Calculated properties

| crystal | symmetry | case | functional | remark | result |
|---|---|---|---|---|---|
| KBa3Ti2Ta2O12 | P-4m2 | - | DFT (r2SCAN) | - | heat of formation -3.25 eV/atom |
| Ba3Ca5Mg2NiPt | Imm2 | - | DFT (r2SCAN) | the magnetic order is undecided | largest atom-resolved magnetic moment 0.16 μ_B; volume magnetization μ0M 0.01 T; magnitude of the spin polarization at the Fermi level 3 % |
| Sr2RuPbC24H24Cl8 | P-1 | - | the Bethe-Salpeter equation (on r²SCAN's bands) | - | BSE binding energy of the lowest singlet exciton 1.942 eV; energy of the lowest singlet exciton relative to the lowest triplet 507.2 meV |
| BiInSi2Te6 | P312 | - | r²SCAN+rVV10 | - | D_calc 5.85 g/cc; energy relative to competing phases 1 meV per atom; energy of cohesion 3.24 eV/atom |
| sodium bismuth double tungstate | P-1 | - | DFT (r2SCAN) | - | heat of formation -2.15 eV/atom |
| BaC | C2/m | - | DFT (r2SCAN) | - | ω_log (r2SCAN) 13.2 meV; λ⟨ω²⟩ (r2SCAN) 337 meV² |
| LiCa2SbO | P4/mmm | (211)-oriented surface | r²SCAN+rVV10 | - | surface energy 1.00 J/m^2 |
| Tb3YN2 | P63/mmc | - | DFT (r2SCAN) | - | elastic shear modulus 50 GPa; Young's modulus 124 GPa |